Computed values

At the LDA level, a (100) slab of orthorhombic magnesium zinc oxide MgZnO$_2$ (Pmmn) (6.0-Å-thick slab) (remark: doubtful: it includes the strain energy of another functional's geometry) shows a specific surface energy of 2.35 J m-2.